Simulation summary

Calculations on triclinic CuS2O6F2 (space group P-1) with r²SCAN+rVV10 yield an E_exfol of 12.2 meV/Å^2, an E_exfol/atom of 23 meV per atom, a monolayer ionization energy of 7.39 eV and an E_vac − E_CBM (monolayer) of 6.08 eV.

With r²SCAN with HSE06 band edges, we obtain for interstitial Sc in delafossite AgScO2 (space group R-3m) a (0/−1) CTL above the VBM of 2.87 eV, a (0/−1) CTL below the CBM of 0.64 eV, a (−1/−2) CTL above the VBM of 3.26 eV, a (−1/−2) CTL below the CBM of 0.25 eV, a (−2/−3) CTL above the VBM of 3.26 eV and a (−2/−3) CTL below the CBM of 0.25 eV.

With r²SCAN with HSE06 band edges, we obtain for the point defect Sm_Cd in rhombohedral CdGa4P4S (space group R3m) (remark: 4f levels left out) a (+1/0) CTL above the VBM of 2.34 eV and a (+1/0) CTL below the CBM of 0.02 eV.

Calculations on the (10-1) surface of Sr2ZnBiN (space group P21/m) (ending in Bi over Sr, from the bulk band edges) with HSE yield an ionization potential of 3.49 eV.

Calculations on L21 Pd2MnGe with r²SCAN yield a saturation magnetic polarisation J_s of 0.85 T and a spin polarization of the density of states at the Fermi level of -6 %. In the lab, it shows a saturation moment per atom of 0.8 μB (L21, spontaneous magnetisation at 4.2 or 5 K).

With r²SCAN, we obtain for a (001) slab of tetragonal Ce2NiGa10 (space group I4/mmm) (terminated by a half layer of Ga, with Ga and Ce beneath) a mean tensile surface stress (τ_11 + τ_22)/2 of 2.0 N/m.

With HSE, we obtain for the point defect S_As in monoclinic Hf2RhIrAs2 (space group Pm) (at (0.12, 0.5, 0.88) on the 1b Wyckoff position) a (+1/0) CTL above the VBM of 0.56 eV and a (+1/0) CTL below the CBM of 0.00 eV.

With r²SCAN with HSE06 band edges, we obtain for the point defect Cr_C in orthorhombic Si2(CN2)N2 (space group Aea2) (chemical potential limit: equilibrium with host decomposition phases) a formation energy at the VBM for charge state +2 of 1.47 eV, a formation energy at the VBM for charge state +1 of 2.04 eV, a formation energy at the VBM for charge state 0 of 4.03 eV, a formation energy at the VBM for charge state -1 of 7.70 eV, a formation energy at the VBM for charge state -2 of 11.90 eV and a formation energy at the VBM for charge state -3 of 17.08 eV.